First-principles data

| crystal | space group | method | spin polarization of the current (negative for minority spin) [%] | lowest intraband plasma frequency over all polarization directions [eV] | maximum plasma frequency over all directions [eV] | resistivity–mean free path product [10⁻¹⁶ Ω m²] | resistivity × electron MFP, best axis [10⁻¹⁶ Ω m²] | product of bulk resistivity and mean free path along the least favourable axis [10⁻¹⁶ Ω m²] |
|---|---|---|---|---|---|---|---|---|
| Y2Ni12As7 | P-6 | r2SCAN | 0.00 | 1.35 | 2.87 | 27.6 | 14.5 | 50.1 |
| ε-TiO | - | r2SCAN | 0.00 | 1.89 | 1.96 | 54.5 | 53.4 | 57.0 |